compound; theory; remark; result
SnZr in contact with a-ZrO2; r2SCAN with HSE06 band edges; "a learned potential made the glass; doubtful"; p-SBH 4.076 eV
CdS0.875Se0.125/MgSe on InP(001); HSE06 + spin-orbit coupling; -; "CBO (MgSe relative to CdS0.875Se0.125) 1.242 eV; VBO (CdS0.875Se0.125 relative to MgSe) 0.313 eV; calculated E_g(CdS0.875Se0.125) 1.969 eV; calculated E_g(MgSe) 3.524 eV"